Computed values

crystal; space group; system; functional; remark; result
amorphous SiO2 with 4.1 OH/nm²; -; "band of the O-H stretch of hydrogen-bonded OH bonded to Si (the higher in wavenumber of 2 such; one mode per cell) at the reacting site after the step O-H* + O-Hf(C5H5)(NMe2)2* → (O)2Hf(C5H5)(NMe2)* + HNMe2 (earlier: HfCp(NMe2)3 binds at O-H and loses NMe2 as HNMe2), simulation cell of 1.5 nm²"; r²SCAN+rVV10; "such values missed their lab check in r2SCAN+rVV10; one small patch, and a learned potential made the glass; the product may have lower forms"; "vibrational frequency in the harmonic approximation 3347 cm⁻¹; harmonic frequency ω of the deuterated analog (D for H) 2440 cm⁻¹"
hydrogen transfer from adsorbed SiH3N(C(CH3)(NCH3))(CH3) to the Si-terminated (111) face of CoSi2 (forming SiH2N(C(CH3)(NCH3))(CH3)* + H*); -; -; RPBE//rev-vdW-DF2; "the saddle is mainly another motion than the bond's breaking; the reactant is unbound in this method, so this means little"; intrinsic activation energy of the surface step, from the adsorbed reactant 0.52 eV
F⁺ elimination from SiF2Cl2⁺ in vacuum to yield SiFCl2; -; -; ωB97M-V//ωB97X-D3(BJ); not checked against measurements; reaction energy for dissociation at 0 K 12.27 eV
P substituting for Co at the coincidence interface of Si-terminated CoSi2(111) with Ti(0001); -; Γ = 1/0.86 atoms/nm², 7:12 interface supercell, twisted by 10.9°, Ti lattice strained -2.2% and -2.2%; r2SCAN; "not checked against measurements; an idealized interface, with no sites tried inside the Ti; the partner has distorted; the fracture surfaces are metastable; the host has moments that may be an artifact; the interface was relaxed in a higher electronic state; the conductor would break within itself first"; free-surface segregation energy from a substitutional site in bulk CoSi2 (negative if bound) (solute on the Ti fracture surface) -2.07 eV
ordered Hf0.5Zr0.5O2; P-1; copper replacing hafnium (Cu_Hf), ordered phase of the alloy, optimal growth conditions for incorporation, chemical potentials of -0.47 eV (Cu) and -9.21 eV (Hf) relative to their elemental references; r²SCAN with HSE06 band edges; not checked against measurements; "defect formation energy ΔH_D,q (q = +3, E_F = E_V) 1.49 eV; defect formation energy ΔH_D,q (q = +2, E_F = E_V) 2.00 eV; defect formation energy ΔH_D,q (q = +1, E_F = E_V) 2.21 eV; defect formation energy ΔH_D,q (q = 0, E_F = E_V) 3.71 eV; defect formation energy ΔH_D,q (q = -1, E_F = E_V) 4.49 eV; defect formation energy ΔH_D,q (q = -2, E_F = E_V) 6.41 eV"
Ga-doped 3C-SiC (F-43m) with 6.25% of the Si sites substituted (3.0×10²¹ cm⁻³); -; neutral dopants in a periodic supercell, undoped r2SCAN lattice parameters, without SOC; LAK on r²SCAN geometries; not checked against measurements; ε_v − ε_F for the undoped host with a jellium background at matched hole concentration 0.265 eV
the gas-phase dissociative ionization e⁻ + SnOCl2 → SnCl2⁺ + O + 2 e⁻; -; -; ωB97M-V//ωB97X-D3(BJ); not checked against measurements; thermodynamic threshold energy at 0 K 12.12 eV
wurtzite AlN; P63mc; interstitial Fe, charge +2, no free-carrier scattering, 1e20 defects/cm³, averaged over directions; PBEsol (partly with r²SCAN force constants) + T-matrix and Boltzmann transport; "the same calculation in r2SCAN missed its lab check on dopants that give free carriers; the defect's scattering is probably a little low"; "k_L (T = 300 K, boundary scattering length 20 nm) 26.9 W m⁻¹ K⁻¹; k_L (T = 300 K, boundary scattering length 100 nm) 56.0 W m⁻¹ K⁻¹; k_L (T = 300 K, boundary scattering length 1000 nm) 98.9 W m⁻¹ K⁻¹"
neutral Si atom interacting with a neutral Ir atom in vacuum; -; spin-polarized (unrestricted), lowest state found; scalar-relativistic r²SCAN; -; difference between the numbers of majority- and minority-spin electrons at 2 Å 1
HCOOH adsorbed on TiN(111) with O occupying all sites of the next N layer; -; 1.08 intact molecules per nm²; rev-vdW-DF2; "not checked against measurements; an idealized termination; at best metastable, as a reacted form is lower in r2SCAN+rVV10; a bond of the surface opens"; adsorption energy E_ads (negative = exothermic) -0.58 eV
aqueous Si–N hydrolysis assisted by H3PO4 at the SiH-NH corner site of a Si4(NH)6 cage cluster model of silicon nitride with the remaining corners capped by H; -; with 3 extra explicit water molecules and 1 M etchant, via an associative route; r²SCAN-D4/SMD//B3LYP-D4; "this method missed its lab check; in ωB97M-V/SMD it lies below a neighboring minimum, so is no barrier from that side"; Gibbs energy of the Si–N cleavage/H-transfer transition state TS2 at 25 °C relative to the reactants at infinite separation -26.3 kJ mol⁻¹
adsorbate-free Cu (111) facet; -; "C atom (in C4H13AlN; bonded to 3 H and N; one of 2 alike) of reacted AlH3(NEtMe2) (split into C4H13AlN (on Cu) and H (on Cu)), 1.14 nm⁻² coverage"; r²SCAN ΔSCF on r²SCAN+rVV10 geometries; "its lab check passed, but had no case like this; other products may be lower; the hole is probably overscreened in this small cell"; binding energy of the C 1s photoemission line (zero at the Fermi level, calibrated using one measured line) 286.68 eV
lone H2O molecule on substrate-free graphene with a C6 ring vacancy whose 6 perimeter carbon sites are occupied by nitrogen; -; -; rev-vdW-DF2 on r²SCAN+rVV10 geometries; "r2SCAN+rVV10 missed its lab check on the few such cases measured; partly strain, at r2SCAN+rVV10's lattice constant"; penetration barrier relative to the physisorption minimum 0.48 eV
GaAs; F-43m; recoiling As atom, bonded to 4 Ga, 144-atom cell at 0 K, kicked along [0.17 -1 0.01], 48° from pointing at a bonded neighbour, on a line that passes 1.6 Å from the Ga atom 4.4 Å ahead, one trajectory after a recoil of 15.7 eV; PBEsol on r²SCAN geometries; not checked against measurements; excess potential energy ΔE_pot over the pristine lattice at the trajectory's highest-energy snapshot 10.79 eV
breaking of the Al-O bond in a cluster model of Al2O3, Al(OH)F(H2O)-OAl(OH)2(H2O), on reaction with OH⁻ in the aqueous phase; -; 3 more waters included explicitly, 1 mol dm⁻³ etchant, proceeds by hydrolysis; r²SCAN-D4/SMD//B3LYP-D4; "this method missed its lab check; the change with temperature is unreliable; the metal has fewer neighbors than in many solids, so may react far more easily than its film; the metal may hold too few waters; ωB97M-V's barriers on metals are below measured ones; forms with a further bridge, which can be much lower, were left out"; decadic logarithm of the Eyring–Polanyi rate per bond in s⁻¹ at 80 °C with etchant at 1 mol dm⁻³ 8.4
zircon-type HfSiO4; -; hafnium vacancy (V_Hf), charge +1, spin 1/2, about C1 symmetry, nucleus: Si with 4 O at 1.62 to 1.63 Å, 3.43 Å from the atom with the most spin; r²SCAN on HSE06 geometries; the state is in doubt; integrated spin magnetization in the atom's Voronoi volume 0.000 electrons